Crystal; Method; Minimum Mo-Mo distance [angstrom]
Σ49 (9-14)[11-2] symmetric tilt grain boundary in bcc Mo; r²SCAN; 2.41